{"formula": "δ′-niobium nitride", "sg": "P63/mmc, no. 194", "case": "uniaxially strained by +3% along [0001], zero transverse strain", "xc": "PBE", "remark": "without LO-TO splitting", "highest phonon wavenumber at q = 0 (without LO–TO splitting) [1/cm]": 594}
{"formula": "nickel disilicide (NiSi2)", "sg": "Fm-3m, no. 225", "case": "biaxially strained by -1% in the (111) plane", "xc": "SevenNet-l3i5 (machine-learned potential)", "remark": "without LO-TO splitting", "highest phonon wavenumber at q = 0 (without LO–TO splitting) [1/cm]": 278}
{"formula": "Hf3Ge2", "sg": "P63/mmc, no. 194", "xc": "PBE", "remark": "without LO-TO splitting", "highest phonon wavenumber at q = 0 (without LO–TO splitting) [1/cm]": 237}
{"formula": "SnPbTi2O6", "sg": "P4mm, no. 99", "xc": "MACE-MPA-0 (machine-learned potential)", "remark": "without LO-TO splitting", "highest phonon wavenumber at q = 0 (without LO–TO splitting) [1/cm]": 801}